Simulation summary

We ran PBE on tetragonal indium(II) telluride(100) surface (space group I4/mcm) (12.9 Å film) and found that its conduction band minimum below the vacuum level is 4.56 eV.
When antifluorite dipotassium monoxide(110) surface (space group Fm-3m) (11.2 Å film) is calculated with r²SCAN, the conduction band minimum below the vacuum level is 1.10 eV.
We ran r²SCAN+D3(BJ) on a nanosheet of Pt2 S1 Se3 (space group Pm) (2 layers) (remark: doubtful) and found that its conduction band minimum below the vacuum level is 4.97 eV.
We ran r²SCAN on rock salt magnesium selenide(001) surface (10.9 Å film) and found that its conduction band minimum below the vacuum level is 2.97 eV.
When tetragonal hafnium(IV) oxide(100) surface (3.6 Å film) is calculated with HSE06@PBE, the conduction band minimum below the vacuum level is 1.69 eV. When HfO2 (phase not stated) is measured, the electron affinity is 2.7 eV.
We ran LDA on Al1 As1 Ga1 Sb1(11-20) surface (space group P3m1) (4.2 Å film) and found that its conduction band minimum below the vacuum level is 3.77 eV.
When Bi1 Ge2 Sb1 Te5(010) surface (space group Cm) (12.3 Å film) is calculated with PBE, the conduction band minimum below the vacuum level is 4.02 eV.
We ran r²SCAN on a sheet of AlS and found that its conduction band minimum below the vacuum level is 3.87 eV.
We ran PBE on Lu1 N2 Y1(110) surface (space group P4/mmm) (7.1 Å film) and found that its conduction band minimum below the vacuum level is 2.81 eV.
When alpha-lithium aluminium oxide(11-20) surface (7.0 Å film) is calculated with r²SCAN+D4, the conduction band minimum below the vacuum level is 2.00 eV.
We ran LAK on a nanosheet of Ge2 S1 Se1 (space group P21/m) (2 layers) and found that its conduction band minimum below the vacuum level is 3.29 eV.
We ran PBE0@PBE on Pb3 Se2 Te1(110) surface (space group I4/mmm) (6.2 Å film) and found that its conduction band minimum below the vacuum level is 2.84 eV.